With DFT-r2SCAN, we obtain for a neutral vacancy on the yttrium sublattice in YLu<sub>2</sub>TaO<sub>7</sub> (space group Cmcm, orthorhombic) (simulation box of 44 atoms) a net magnetic moment of the simulation cell (spin only) of 3 μ_B and a largest local spin magnetic moment μ<sub>spin</sub> of 0.644 μ_B. With vdW-DF-cx, we obtain for a copper atom occupying a zinc lattice site (site 2 of 2) in ScZn<sub>2</sub>BiO<sub>6</sub> (space group R3, rhombohedral) (site fraction 1/8) a net magnetic moment of the simulation cell (spin only) of 1 μ_B and a largest local spin magnetic moment μ<sub>spin</sub> of 0.583 μ_B. With AM05, we obtain for a neutral P vacancy (site 2 of 3) in GaAl5P6 (space group P-4m2) (48-atom cell) (remark: doubtful) a net magnetic moment of the simulation cell (spin only) of 1 μ_B. With MS0, we obtain for a neutral vacancy on the selenium sublattice in Rb<sub>2</sub>FeSe<sub>2</sub>O<sub>6</sub> (space group R-3m, rhombohedral) (simulation box of 44 atoms) a net magnetic moment of the simulation cell (spin only) of 14 μ_B and a largest local spin magnetic moment μ<sub>spin</sub> of 4.132 μ_B. With optB86b-vdW+U, we obtain for V substituting for Ge in orthorhombic CuGeO3 (space group Pmma) (1 in 8) (remark: not the ground state) a net magnetic moment of the simulation cell (spin only) of 9 μ_B and a largest local spin magnetic moment μ<sub>spin</sub> of 1.009 μ_B. Calculations on a germanium atom occupying a gallium lattice site in LaGaOSe<sub>2</sub> (space group Pca2<sub>1</sub>, orthorhombic) (site fraction 1/8) with DFT-PBEsol (remark: doubtful: the moment doesn't fit the electron count, so bands are partly filled on this k-mesh) yield a net magnetic moment of the simulation cell (spin only) of 0.777 μ_B and a largest local spin magnetic moment μ<sub>spin</sub> of 0.123 μ_B. Calculations on a cobalt atom occupying a tantalum lattice site in ferroelectric lithium tantalate (site fraction 1/8) with B1WC yield a net magnetic moment of the simulation cell (spin only) of 2 μ_B and a largest local spin magnetic moment μ<sub>spin</sub> of 1.268 μ_B. Calculations on a rhodium atom occupying a titanium lattice site in ilmenite nickel titanate (site fraction 1/8) with DFT-r2SCAN (remark: not the ground state) yield a net magnetic moment of the simulation cell (spin only) of 15 μ_B and a largest local spin magnetic moment μ<sub>spin</sub> of 1.656 μ_B. With DFT-r2SCAN, we obtain for neutral magnesium on the chromium site in MgCr<sub>2</sub>Te<sub>4</sub> (space group Fd-3m, cubic) (simulation box of 28 atoms) (remark: doubtful: the moment doesn't fit the electron count, so bands are partly filled on this k-mesh) a net magnetic moment of the simulation cell (spin only) of 20.33 μ_B and a largest local spin magnetic moment μ<sub>spin</sub> of 3.311 μ_B. Calculations on a neutral vacancy on the aluminum sublattice (site 1 of 2) in ordered Sc<sub>0.2</sub>Al<sub>0.8</sub>N (space group I-4m2, tetragonal) (simulation box of 50 atoms) with r2SCAN+D3(BJ)-ATM yield a net magnetic moment of the simulation cell (spin only) of 3 μ_B and a largest local spin magnetic moment μ<sub>spin</sub> of 0.630 μ_B. With DFT-PBEsol, we obtain for a neutral vacancy on the boron sublattice in BSiPN<sub>4</sub> (space group R3, rhombohedral) (simulation box of 56 atoms) (remark: doubtful: the moment doesn't fit the electron count, so bands are partly filled on this k-mesh) a net magnetic moment of the simulation cell (spin only) of 2.834 μ_B and a largest local spin magnetic moment μ<sub>spin</sub> of 0.370 μ_B. With DFT-r2SCAN, we obtain for a neutral hydrogen interstitial defect in V<sub>3</sub>MnGa<sub>2</sub>C<sub>2</sub> (space group P3m1, trigonal) (simulation box of 32 atoms) (remark: doubtful) a net magnetic moment of the simulation cell (spin only) of 11.19 μ_B. With DFT-r2SCAN, we obtain for a neutral Hf vacancy in Sr4HfO6 (space group R-3c) (44-atom cell) a net magnetic moment of the simulation cell (spin only) of 4 μ_B and a largest local spin magnetic moment μ<sub>spin</sub> of 0.545 μ_B. Calculations on a tantalum atom occupying a magnesium lattice site in magnesium tetraboride (space group Pnma, orthorhombic) (site fraction 1/8) with OFR2 yield a net magnetic moment of the simulation cell (spin only) of 0.925 μ_B and a largest local spin magnetic moment μ<sub>spin</sub> of 0.438 μ_B. Calculations on Co substituting for Mg in MgO2 (space group Pa-3) (1 in 16) with DFT-PBEsol (remark: doubtful: two programs disagree under PBEsol) yield a net magnetic moment of the simulation cell (spin only) of 3 μ_B and a largest local spin magnetic moment μ<sub>spin</sub> of 2.475 μ_B. With BEEF-vdW, we obtain for a neutral fluorine interstitial defect in KBa<sub>2</sub>O<sub>6</sub>I (space group R-3, rhombohedral) (simulation box of 30 atoms) a net magnetic moment of the simulation cell (spin only) of 0.999 μ_B and a largest local spin magnetic moment μ<sub>spin</sub> of 0.442 μ_B. With DFT-r2SCAN, we obtain for a neutral vacancy on the oxygen sublattice (3-fold site) in BaMnS<sub>2</sub>O<sub>8</sub> (space group P321, trigonal) (simulation box of 36 atoms) a net magnetic moment of the simulation cell (spin only) of 15 μ_B and a largest local spin magnetic moment μ<sub>spin</sub> of 4.394 μ_B. Calculations on a bismuth atom occupying a hafnium lattice site in Ca<sub>2</sub>HfO<sub>4</sub> (space group Pbam, orthorhombic) (site fraction 1/4) with AM05 (remark: doubtful) yield a net magnetic moment of the simulation cell (spin only) of 0.500 μ_B and a largest local spin magnetic moment μ<sub>spin</sub> of 0.099 μ_B. Calculations on a cadmium atom occupying an indium lattice site in ordered In<sub>0.5</sub>Ga<sub>0.5</sub>Se<sub>0.5</sub>Te<sub>0.5</sub> (space group P6<sub>3</sub>mc, hexagonal) (site fraction 1/8) with SCAN+rVV10 (remark: doubtful: the moment doesn't fit the electron count, so bands are partly filled on this k-mesh) yield a net magnetic moment of the simulation cell (spin only) of 0.556 μ_B and a largest local spin magnetic moment μ<sub>spin</sub> of 0.031 μ_B. With rVV10, we obtain for a silicon atom occupying an antimony lattice site in U<sub>3</sub>Pd<sub>3</sub>Sb<sub>4</sub> (space group I-43d, cubic) (site fraction 1/16) a net magnetic moment of the simulation cell (spin only) of 23.01 μ_B and a largest local spin magnetic moment μ<sub>spin</sub> of 1.925 μ_B. With r2SCAN+D3(BJ)-ATM, we obtain for a sulfur atom occupying an iodine lattice site in NbSe<sub>2</sub>IBr (space group P-1, triclinic) (site fraction 1/6) a net magnetic moment of the simulation cell (spin only) of 1 μ_B and a largest local spin magnetic moment μ<sub>spin</sub> of 0.498 μ_B. Calculations on Ti substituting for Cr in HfCrRuAl (space group F-43m) (1 in 8) with DFT-r2SCAN yield a net magnetic moment of the simulation cell (spin only) of 22 μ_B and a largest local spin magnetic moment μ<sub>spin</sub> of 3.291 μ_B. With DFT-HSE06, we obtain for a neutral Sn vacancy (site 1 of 2) in MgFeSn2O6 (space group R3) (40-atom cell) a net magnetic moment of the simulation cell (spin only) of 20 μ_B and a largest local spin magnetic moment μ<sub>spin</sub> of 4.157 μ_B. With DFT-r2SCAN, we obtain for a nickel atom occupying a boron lattice site in c-boron nitride (site fraction 1/27) a net magnetic moment of the simulation cell (spin only) of 3 μ_B and a largest local spin magnetic moment μ<sub>spin</sub> of 1.564 μ_B. With MS0, we obtain for a tin atom occupying a bismuth lattice site in Cs<sub>2</sub>Sr<sub>2</sub>AsBi (space group P4mm, tetragonal) (site fraction 1/4) a net magnetic moment of the simulation cell (spin only) of 0.997 μ_B and a largest local spin magnetic moment μ<sub>spin</sub> of 0.295 μ_B. Calculations on a nitrogen atom occupying an oxygen lattice site in lithium oxide (space group P4<sub>2</sub>/mnm, tetragonal) (site fraction 1/8) with AK13 yield a net magnetic moment of the simulation cell (spin only) of 0.999 μ_B and a largest local spin magnetic moment μ<sub>spin</sub> of 0.586 μ_B. With DFT-HSE06, we obtain for a silver atom occupying a rhodium lattice site in Rh<sub>2</sub>Pd<sub>13</sub> (space group P-1, triclinic) (site fraction 1/4) (remark: doubtful) a net magnetic moment of the simulation cell (spin only) of 15.68 μ_B and a largest local spin magnetic moment μ<sub>spin</sub> of 1.652 μ_B. Calculations on a germanium atom occupying a gallium lattice site in GaAl<sub>2</sub>BN<sub>4</sub> (space group I-4, tetragonal) (site fraction 1/5) with DFT-HSE06 (remark: doubtful) yield a net magnetic moment of the simulation cell (spin only) of 0.000 μ_B and a largest local spin magnetic moment μ<sub>spin</sub> of 0.000 μ_B. Calculations on a neutral vacancy on the strontium sublattice in FrSrF<sub>3</sub> (space group Pm-3m, cubic) (simulation box of 35 atoms) with DFT-PBEsol yield a net magnetic moment of the simulation cell (spin only) of 2 μ_B and a largest local spin magnetic moment μ<sub>spin</sub> of 0.207 μ_B. Calculations on a neutral K interstitial in KNa2SbCl6 (space group R3) (30-atom cell) with DFT (LDA) yield a net magnetic moment of the simulation cell (spin only) of 1 μ_B and a largest local spin magnetic moment μ<sub>spin</sub> of 0.316 μ_B. Calculations on a nickel atom occupying an indium lattice site in indium nitride (space group F-43m, cubic) (doped with 6.25% nickel) with DFT (LDA) yield a net magnetic moment of the simulation cell (spin only) of 2.926 μ_B and a largest local spin magnetic moment μ<sub>spin</sub> of 1.580 μ_B. Calculations on a neutral Li interstitial in Y3CuSiSe7 (space group P63) (24-atom cell) with DFT-HSE06 (remark: doubtful) yield a net magnetic moment of the simulation cell (spin only) of 0.167 μ_B and a largest local spin magnetic moment μ<sub>spin</sub> of 0.040 μ_B.